Computed values

formula; space group; system; functional; remark; net spin moment [μB per atom]
Mn₄Co₈Al₂SnSi; C2/m; -; SOGGA; -; 1.13
TiV2Se6; C2/m; sheet, 1 layer; r2SCAN+D3(BJ); -; 0.26
Ni₅Ge; C2/m; -; DFT-PBEsol; -; 0.08
VCo₃ (0001); P6₃/mmc; d_slab = 18.0 Å; DFT-PBEsol; doubtful; 0.24
Ba₃FeSn₂O₉; P3̄m1; -; DFT-r2SCAN; -; 0.27
U₂CoPtSn; Pmc2₁; -; rVV10; -; 0.66
Ti3In2; R-3m; (10-11) surface, 3.9 Å film; DFT-r2SCAN; -; 0.74
RuCo₄Ni (010); Amm2; d_slab = 6.3 Å; DFT-PBEsol; -; 1.30